DFT results

| compound | case | theory | remark | energy relative to AbbA BccB stacking [meV per unit cell] |
|---|---|---|---|---|
| bilayer of GaSe-type GaInS2 (S-Ga-In-S from the bottom) on GaSe-type GaInS2 (S-In-Ga-S from the bottom) in AbbA AbbA stacking | sites labeled bottom to top, uppercase for anions and lowercase for cations | HSE06-D3(BJ) on r2SCAN+rVV10 geometries | not checked against measurements; sensitive to the layer spacing, which this method didn't relax | 105.66 |
| AA-stacked parallel bilayer of GaSe (AbbA AbbA) | biaxially strained by +4%, stacking written from the bottom layer up, anion sites capitalized | HSE06-D3(BJ) on r2SCAN+rVV10 geometries | not checked against measurements; sensitive to the layer spacing, which this method didn't relax | 122.43 |